formula & system & functional & remark & stable defect charge at E$_{F}$ − E$_{V}$ = 0, with E$_{V}$ that of a-Al$_{2}$O$_{3}$ [e] & thermodynamically stable charge state for E$_{F}$ at the a-Al$_{2}$O$_{3}$ CBM [e] \\
\hline
Si on Al's site near the interface of amorphous Al2O3 on amorphous SiO2 & 1.7 Å into the amorphous Al2O3 from interface 2, at a site bonded to 4 O & HISS & one site in one model; shallow levels aren't counted; includes a wider rearrangement of the stack & 1 & -1 \\